## tetragonal Al2CuAsSe2 (I-4m2)
r²SCAN results
mass-specific isochoric heat capacity at 298 K: 0.387 J/(g K)

## orthorhombic CuNa2P (Cmcm)
r²SCAN results
mass-specific isochoric heat capacity at 298 K: 0.663 J/(g K)

## Cs3CdBr5 (I4/mcm)
r²SCAN+rVV10 results
mass-specific isochoric heat capacity at 298 K: 0.243 J/(g K)

## rhombohedral Sr6YScB6O18 (R-3)
r²SCAN results
mass-specific isochoric heat capacity at 298 K: 0.536 J/(g K)